Simulation summary

H-terminated Si₀.₅Ge₀.₅(100)-(2×1) with one H per dimer atom, etch step (*Ge)(*Si)(*SiH)Ge(OH) + H2O(g) → (*Ge)(*SiH)Ge(OH)2 + *SiH (H2O breaking the Ge-Si back bond), at the reacting Ge, whose initial neighbours O, Si, Si and Ge sit at 1.81, 2.40, 2.48 and 2.45 Å, with cleavage of the 2.40 Å bond, lateral cell area 1.22 nm² by r²SCAN+rVV10 (remark: its k-points omit Γ, so the gap may be too wide; one random arrangement of the alloy) => vacuum-aligned HOMO level of the starting slab -5.05 eV, vacuum-referenced lowest unoccupied eigenvalue of the slab prior to the step -3.40 eV
missing oxygen atom with 2 added fluorine atoms near the Si(001)/Si₄O₅N₂ interface, 0.6 Å deep in Si, measured from interface 2 by r2SCAN (remark: one site in one model; one charge is only metastable; a nearby site is lower; a lower state of another sort isn't counted; the same calculation in HSE06 missed its lab check) => energy of the +2/+1 charge transition level above the valence-band maximum of silicon -0.24 eV, energy of the +2/0 charge transition level above the valence-band maximum of silicon -0.41 eV
polar Pca2₁ HfO₂ containing Y on 6.25% of cation sites together with compensating O-site vacancies on 1.56% of O sites, (111) film, in-plane biaxial strain +2%, a single quasi-random Hf₃₀Y₂O₆₃ configuration, best (lowest) unconstrained path found for reversing P in 32 f.u. by HSE06 on r²SCAN+rVV10 geometries (remark: the saddle is unconfirmed) => computed bandgap energy (at the transition state) 5.50 eV
wurtzite AlN (P63mc), Hg on Al's site, charge +1, spin 1, about Cs symmetry, nucleus: N with 3 Al at 1.85 to 1.90 Å and 1 Hg at 2.11 Å, 3.52 Å from the atom with the most spin, mean of 2 alike by DD-PBE0 on HSE06 geometries => ¹⁴N Fermi contact hyperfine constant 1.17 MHz, axial part b of the ¹⁴N hyperfine interaction (A∥ = a_iso + 2b) 3.93 MHz, ¹⁴N nuclear quadrupole coupling constant 3.02 MHz, ∫(ρ↑ − ρ↓) dV over the atom's Voronoi cell 0.175 electrons